DD-RSH-CAM gives Sr2BiSbO6 (R-3, #148) a calculated band gap E_g of 4.29 eV.

HSE06 predicts that Al6N4PAs (P3m1, #156) (cell parameters taken from Ga6N4PAs) has a calculated band gap E_g of 0.00 eV.

SCAN predicts that Sc3NiAl5 (P-62m, #189) has a calculated band gap E_g of 0.00 eV.

HSE06+D3 gives CH3Cl (Cmc2_1, #36) (under 6 GPa) a calculated band gap E_g of 7.13 eV.

HSEsol gives MoPt2-type VPt2 a calculated band gap E_g of 0.00 eV.

optB86b-vdW predicts that ordered Sn0.5Ge0.5O2 (Pmmm, #47) (+4.5% uniaxial deformation along [100]) has a calculated band gap E_g of 0.70 eV.

HSE12s predicts that CaYPt4Ga2 (P-6m2, #187) has a calculated band gap E_g of 0.00 eV.

HSE06 predicts that ScGaN2 (Pmm2) (on the lattice of ScInN2) has a calculated band gap E_g of 1.79 eV.

PBE0+SOC predicts that Y4ScAlN6 (C2/m) has a calculated band gap E_g of 2.01 eV.

HSEsol gives Ag2BrCl (Cmmm) a calculated band gap E_g of 2.35 eV.

AM05 predicts that Mo3HfCN3 (P4mm) (on the lattice of Ti3HfCN3) has a calculated band gap E_g of 0.00 eV.

LMBJ predicts that Sr3Al2As4 (C2/c, #15) (under 1.5 GPa) has a calculated band gap E_g of 1.70 eV.

HISS predicts that VMoPt4 (Pmmm, #47) has a calculated band gap E_g of 0.00 eV.

HSE06 gives Cu3Au-type Pt3Pb a calculated band gap E_g of 0.00 eV.

evGW0@PBEsol gives ordered MgSe0.5Te0.5 (R3m, #160) a calculated band gap E_g of 3.20 eV.

HSE06 gives SrCaNI (P-3m1, #164) ((0001) plane strained biaxially by -1.5%, remaining dimensions unchanged) a calculated band gap E_g of 3.10 eV.

HSE12 gives tetragonal SiS2 (I-42d, #122) (under +2.25% shear between [110] and [001]) a calculated band gap E_g of 4.54 eV.

HSE06 predicts that NiAgO2 (P2/m, #10) (remark: doubtful) has a calculated band gap E_g of 1.14 eV.

vdW-DF2 gives ordered Hf0.5Zr0.5PtSe2Te2 (C2/m, #12) a calculated band gap E_g of 0.00 eV.

r2SCAN gives LaCr2Si2C (P4/mmm, #123) a calculated band gap E_g of 0.00 eV.

HSE06 gives Na2CuBi (Cmcm, #63) a calculated band gap E_g of 0.96 eV.

HSE06 gives NbZn2Ga (P4/mmm, #123) a calculated band gap E_g of 0.00 eV.

HSE06 predicts that LaGa6Al (P4/mmm, #123) has a calculated band gap E_g of 0.00 eV.

HISS+SOC predicts that Cu2Au2SnPbO4 (C2) has a calculated band gap E_g of 1.74 eV.